fluorinated m-HfO2(-111) at a coverage of 18.3 F atoms nm⁻², C atom (bonded to 2 H and 2 C; one of 2 alike) of intact adsorbed BuSH, coverage 0.76 per nm² by r²SCAN+rVV10 (remark: the surface is metastable, as it has a lower form; a bond of the surface opens) → d(C–H) 1.09 Å, shortest C-C bond distance 1.52 Å, largest bond length d(C–C) 1.53 Å, vertical offset Δz from the highest non-H atom of the pre-adsorption surface 3.2 Å
InGaZnO4 (P2/m), vacancy of O next to a vacancy of O, Ga and Zn ordered in rows, charge +1, spin 1/2, on the O site with 3 In and 1 Zn at a mean 2.12 Å and the O site with 3 In and 1 Zn at a mean 2.12 Å, about C2h symmetry, nucleus: Ga with 5 O at 1.88 to 2.15 Å, 3.62 Å from the atom with the most spin, mean of 4 alike by hybrid DFT (HSE06) (remark: this charge is never the stable one; the isotropic part lacks core polarization) → principal value of A(⁶⁹Ga) closest to zero 14.9 MHz, gallium-69 hyperfine parameter along the principal axis of second-strongest coupling 15.1 MHz, gallium-69 hyperfine parameter along the principal axis of strongest coupling 15.5 MHz
Al2SbAs (P-4m2), interstitial Cl atom (Cl_i), an ordered alloy by DD-RSH-CAM → nearest-neighbour Cl–Al distance, charge state +1 2.25 Å, nearest-neighbour Cl–Al distance, charge state -1 2.44 Å
isolated Rh adatom on single-layer MoTe2 by HSE06//r²SCAN+rVV10 (remark: the same calculation in r2SCAN+rVV10 missed its lab check on barriers) → ΔE_hop, easy direction 0.713 eV
(101) surface of α-cristobalite SiO2 with 4.9 Q³ silanols/nm², band of the antisymmetric deformation of CH3 bonded to Si (4 modes per cell) at the reacting site after the step O-H* + SiMe3(OMe) → O-SiMe2(OMe)* + CH4, 1.6 nm² cell by r²SCAN+rVV10 (remark: such values missed their lab check in r2SCAN+rVV10; the product may have lower forms) → intensity-weighted mean harmonic frequency 1444 1/cm, ν̃_harm with H replaced by ²H 1041 1/cm
HfN (Fm-3m), in shear on (110) along [1-10], other stresses relaxed by DFT (PBEsol) → τ_true at shear strain γ = 1.4% 3.84 GPa, τ_true at shear strain γ = 3.5% 9.32 GPa, τ_true at shear strain γ = 7% 17.5 GPa
(100) ScF3 at the fivefold site, ligand transfer F* + HCOOH → HCOO* + HF, which hands HCOO to a top Sc atom (originally bonded to 5 F), 1.62 nm² cell by rev-vdW-DF2//r²SCAN+rVV10 (remark: not checked against measurements; the product has a lower form) → overall reaction energy, separated reactants to separated products -0.01 eV, energy change on desorption of the gaseous product 1.23 eV
Ta2N (P-31m), vacancy-mediated Rh diffusion, on Ta's site, paired with a vacancy of Ta by RPBE on r²SCAN geometries (remark: not checked against measurements; activation energies built on it missed their lab check) → in-plane migration barrier, (001) plane 3.09 eV, upper-bound activation energy for migration in three dimensions 3.62 eV, energy of the highest solute–vacancy exchange transition state above the lowest-energy solute–vacancy pair 1.57 eV
individual Cr atom on the (111) surface of Al by r²SCAN+rVV10 (remark: this method missed its lab check on barriers) → ΔE_hop, easy direction 0.028 eV
amorphous oxide of In and Zn in the atomic ratio 5:1, In atom (bonded to 5 O; 3.96 Å from the defect) at an O vacancy holding two H (charge 0; as two H on metals; the missing O was bonded to 3 In; nearest metals In at 1.8 Å, In at 2.2 Å, In at 2.3 Å, In at 3.1 Å and In at 3.3 Å) by DFT (r2SCAN) (remark: not checked against measurements; a learned potential made the glass; includes a lasting rearrangement of the glass; with the core hole its sign may differ) → initial-state In 1s core-level binding energy shift relative to the In average in the defect-free film 0.18 eV, initial-state indium 1s core-electron binding energy minus that of the same atom without the defect -0.09 eV
reaction Rh(acac)(cod)* + O* → Rh(cyclo[CH2CH2CHCHCH2CHCHCH])(acac)* + OH* on Rh(211) precovered with 7.9 O per nm², 1.78 nm² cell, acac: acetylacetonate, cod: 1,5-cyclooctadiene by rev-vdW-DF2 (remark: this method missed its lab check on clean surfaces' barriers; the surface itself rearranges; the layer rearranges into a higher form than its reference, and a lower one may exist) → activation barrier with respect to the separately adsorbed reactants 1.78 eV
Ge dangling bond (Ge_3≡Ge•) with added H near the GeO2/Ge(001) interface, 1.4 Å into the Ge from interface 2 by hybrid DFT (HSE06) (remark: one site in one model; shallow levels aren't counted; a lower structure may be missing) → thermodynamically stable charge state across the entire band gap of Ge 0.00 e
short-circuited TiN(111)/Hf0.5Zr0.5O2(001)/TiN(111) capacitor with a polar Pca2_1 film and Ti-terminated electrodes, 8 cation planes thick, ordered alloy, rock-salt TiN strained to fit the film, abrupt single-domain model, polarization counted from cubic fluorite, with Nb in place of the metal of the electrode's first plane at its top interface, polarized toward the top interface, at the interface that the polarization points toward by r²SCAN+rVV10 (remark: not checked against measurements) → areal number density of film O to electrode Nb contacts 10.1 per nm², d_min(O_film–Nb_electrode) 2.09 Å, ⟨d⟩ of O(film)–Nb(electrode) contacts 2.19 Å, areal number density of film Zr to electrode Nb contacts 15.1 per nm², d_min(Zr_film–Nb_electrode) 2.89 Å, ⟨d⟩ of Zr(film)–Nb(electrode) contacts 3.36 Å
Si0.5Ge0.5(100)-(2 × 1) with singly H-capped dimer atoms and 13.1 × 10¹⁴ cm⁻² of added O, recoil ejection of SiO2(OH)2 from the surface, kick along the outward normal to the group SiO2(OH)2 as a whole with ligands that it shared with its neighbours, which has 1 O-Ge and 1 O-Si bonds to the surface and whose Si lies 1.80 Å below the highest atom, 1.22 nm² cell at 0 K, one trajectory after a recoil of 12.43 eV, the departing fragment being the kicked atoms with any ligands that hung on them, less any that have broken away by r²SCAN molecular dynamics (remark: may be off, as the trajectory didn't conserve energy well) → magnetization inside the outgoing fragment's atomic spheres at 184.32 fs 0.00 Bohr magnetons
amorphous mixed oxide of indium, gallium and zinc in the atomic proportions 2:1:2, O atom (bonded to 2 In and 2 Zn; 3.51 Å from the defect) at an O vacancy (charge 0; the missing O was bonded to 3 In and 1 Zn; nearest metals In at 1.7 Å, Zn at 1.8 Å, In at 2.1 Å, In at 2.6 Å and Zn at 3.5 Å) by DFT (r2SCAN) (remark: not checked against measurements; a learned potential made the glass; with the core hole its sign may differ) → initial-state O 1s core-level binding energy shift relative to the O average in the defect-free film 0.26 eV, initial-state oxygen 1s core-electron binding energy minus that of the same atom without the defect 0.02 eV
gas-phase protolysis MoCp2Cl2 + HI → MoCpCl2I + CpH by ωB97X-D3(BJ) → entropy of the transition state of step 1 in the 2-step triplet path relative to the isolated reactants at 298 K and 1 bar -132.1 J/(mol K), ΔZPE‡ (triplet path, step 1 of 2, relative to separated reactants) -5.6 kJ mol⁻¹